Crystal & System & Method & Remark & Result \\
\hline
amorphous SiO2 with 4.1 OH per nm², carrying the product of O-H* + Ru(C6H6)(chd) → O-Ru(C6H6)(chd·H)* & reaction Ru(C6H6)(chd·H)* + H2 → RuH(C6H6)(chd·H)* + H* (with that H on an atom that held the fragment, and then RuC12H16 leaves to the gas), 1.45 nm² slab cell, gas phase at 10 Pa & transition-state theory on r2SCAN+rVV10 & not checked against measurements; a lower path may exist; an upper limit; one patch of a glass that a learned potential made; the precursor's own reaction is doubtful; the reference surface relaxed to a lower form; the slab has a lower form; with estimated vibrations & log10(r$_{net}$ / s⁻¹) per site at 150 °C, competing reactions neglected -5.6; log10(r$_{net}$ / s⁻¹) per site at 250 °C, competing reactions neglected -3.7; log10(r$_{net}$ / s⁻¹) per site at 350 °C, competing reactions neglected -2.5; log10(r$_{net}$ / s⁻¹) per site at 450 °C, competing reactions neglected -1.6 \\
bare W(110) & reaction MoCl5 → MoCl4* + Cl* at a full inhibitor layer of N,N-dimethylaniline (bound by PhNMe2 → C8H10N* + ½ H2; 2.0 per nm²), less one molecule per cell,, 1.48 nm² cell, gas at 10 Pa & transition-state theory on rev-vdW-DF2//r2SCAN+rVV10 & not checked against measurements; the product can fall back, so it assumes a further step that takes 1 s; with estimated vibrations & log10(r$_{net}$ / s⁻¹) per site at 250 °C, competing reactions neglected -0.9; log10(r$_{net}$ / s⁻¹) per site at 400 °C, competing reactions neglected -0.5; log10(r$_{net}$ / s⁻¹) per site at 550 °C, competing reactions neglected -0.2 \\
a-HfO$_2$ slab with 6.7 surface OH per nm² & reaction O-[C4H12NSi]* + HfCp2Me2 → O-Hf(C5H5)2Me* + [C4H12NSi]Me (HfCp2Me2 = bis(cyclopentadienyl)dimethylhafnium) at a full inhibitor layer of bis(dimethylamino)dimethylsilane (bound by SiMe2(NMe2)2 + H* → SiC4H12N* + C2H7N; 1.7 per nm²), 1.19 nm² slab cell, gas phase at 10 Pa & transition-state theory on rev-vdW-DF2//r2SCAN+rVV10 & not checked against measurements; a higher saddle may lie on the way; from a constrained structure, not a true saddle; one patch of a glass that a learned potential made; with estimated vibrations & log10(r$_{net}$ / s⁻¹) per site at 150 °C, competing reactions neglected -37.4; log10(r$_{net}$ / s⁻¹) per site at 250 °C, competing reactions neglected -30.8; log10(r$_{net}$ / s⁻¹) per site at 350 °C, competing reactions neglected -26.3 \\
amorphous Si$_3$N$_4$ surface with 4.3 NH$_2$ nm⁻² and 4.3 NH nm⁻² & reaction [C6H4N3]* + HfCp(NMe2)3 → NMe2* + [C6H4N3]Hf(C5H5)(NMe2)2 (HfCp(NMe2)3 = (cyclopentadienyl)tris(dimethylamido)hafnium) at a full inhibitor layer of benzotriazole (bound by benzotriazole + NH2* → C6H4N3* + NH3; 3.4 per nm²), 1.16 nm² slab cell, gas phase at 10 Pa & transition-state theory on r2SCAN+rVV10 & not checked against measurements; from a constrained structure, not a true saddle; its edge-sharing tetrahedra may be unusually reactive; one patch of a glass that a learned potential made; the final products' energy is unknown; the slab has a lower form; with estimated vibrations & log10(r$_{net}$ / s⁻¹) per site at 150 °C, competing reactions neglected -55.9; log10(r$_{net}$ / s⁻¹) per site at 250 °C, competing reactions neglected -46.1; log10(r$_{net}$ / s⁻¹) per site at 350 °C, competing reactions neglected -39.4 \\
bare Ru(0001) & reaction Hf(OtBu)4 → C16H35HfO4* + H* (by C-H scission; Hf(OtBu)4 = tetrakis(tert-butoxo)hafnium), 1.57 nm² cell, gas at 10 Pa & transition-state theory on optB88-vdW//r2SCAN+rVV10 & r2SCAN+rVV10 missed its lab check on sticking probabilities; assumes that the H is carried off; with estimated vibrations & log10(r$_{net}$ / s⁻¹) per site at 150 °C, competing reactions neglected 4.1; log10(r$_{net}$ / s⁻¹) per site at 250 °C, competing reactions neglected 4.0; log10(r$_{net}$ / s⁻¹) per site at 350 °C, competing reactions neglected 4.0; log10(r$_{net}$ / s⁻¹) per site at 450 °C, competing reactions neglected 4.0 \\
a-Al$_2$O$_3$ slab with 7.2 surface OH per nm² & reaction Mo(MeCp)(CO)2(NO) → Mo(MeCp)(CO)(NO)* + CO (Mo(MeCp)(CO)2(NO) = dicarbonyl(methylcyclopentadienyl)(nitrosyl)molybdenum) at a full inhibitor layer of aniline (bound by aniline + OH* → C6H6N* + H2O; 4.5 per nm²), less one molecule per cell,, 1.11 nm² slab cell, gas phase at 10 Pa & transition-state theory on rev-vdW-DF2//r2SCAN+rVV10 & not checked against measurements; a higher saddle may lie on the way; from a constrained structure, not a true saddle; one patch of a glass that a learned potential made; the constraint may raise the top; the slab has a lower form; the true top may be higher; with estimated vibrations & log10(r$_{net}$ / s⁻¹) per site at 150 °C, competing reactions neglected -43.7; log10(r$_{net}$ / s⁻¹) per site at 250 °C, competing reactions neglected -35.9; log10(r$_{net}$ / s⁻¹) per site at 350 °C, competing reactions neglected -30.5 \\
bare molybdenum(110) & reaction MoO2Cl2 → MoOCl2* + O* at a full inhibitor layer of phenol (bound by phenol → C6H5O* + ½ H2; 2.6 per nm²), 1.54 nm² slab cell, gas phase at 10 Pa & transition-state theory on optB88-vdW//r2SCAN+rVV10 & not checked against measurements; from a constrained structure, not a true saddle; the product can fall back, so it assumes a further step that takes 1 s; with estimated vibrations & log10(r$_{net}$ / s⁻¹) per site at 250 °C, competing reactions neglected -2.2; log10(r$_{net}$ / s⁻¹) per site at 400 °C, competing reactions neglected -4.9; log10(r$_{net}$ / s⁻¹) per site at 550 °C, competing reactions neglected -6.6 \\